Calculated properties

Within RPA@r²SCAN, Sc₂Rh₂TeS in #115 is found to have a ΔH_mix relative to ScRhTe (F4̄3m) and ScRhS (F4̄3m) of 46.27 meV per atom.